Simulation summary

With r2SCAN+rVV10 shifted to the HSE06 gap, we obtain for orthorhombic Rb<sub>2</sub>AgBi in Cmcm a calculated onset above band gap of 0.48 eV, an onset of direct absorption at 10 per μm of 2.18 eV, a direct absorption at 589 nm of 5.7 per μm and an efficiency of an ideal solar cell 0.5 μm thick by direct absorption of 18.6 %. Calculations on monoclinic Na<sub>2</sub>LiPaSe<sub>4</sub> in P2/m with HSE06 yield a calculated least direct gap of 2.25 eV, a calculated band gap with spin-orbit coupling of 2.07 eV and a calculated least direct gap with spin-orbit coupling of 2.09 eV.